Simulation summary

Task: estimate the PBE0 result for Ca₄HfTi₃Si₄O₂₀ [P1̄].
Answer: theoretical band gap with spin-orbit coupling 5.70 eV, density 4.02 g/cm³ and energy above competing phases 3 meV/atom

Q: What does r2SCANh give for Ir₅Ta₉O₃₀ [C2]?
A: The theoretical band gap with spin-orbit coupling is 2.17 eV, the density is 10.19 g/cm³ and the energy above competing phases is 152 meV/atom.